r2SCAN run on Th2GeO6 (space group C2/c) finished: energy of formation = -3.37 eV per atom
DD-RSH-CAM with spin-orbit coupling run on wurtzite MgTe finished: computed band gap = 3.79 eV [measured: band gap = 3.49 eV (β, wurtzite, direct)]
r2SCAN run on yavapaiite-type BaHfO8P2 finished: volume = 14.9 Å³ per atom
r2SCAN run on HNbO3Rb2 (space group I4mm) finished: energy of formation = -2.05 eV per atom